{"formula": "monoclinic Ta2NiAs", "sg": "P21/m", "case": "(012)-oriented surface, no spin", "xc": "DFT-PBEsol", "surface energy [J/m2]": 2.03}
{"formula": "orthorhombic TaAl", "sg": "Cmmm", "case": "(100)-oriented surface", "xc": "DFT-r2SCAN", "surface energy [J/m2]": 2.32}
{"formula": "orthorhombic ordered CdSe0.75S0.25", "sg": "Pmn21", "case": "(010)-oriented surface", "xc": "r2SCAN+rVV10", "surface energy [J/m2]": 0.45}
{"formula": "orthorhombic LiTbO2", "sg": "Pnma", "case": "(001)-oriented surface", "xc": "DFT-r2SCAN", "surface energy [J/m2]": 1.16}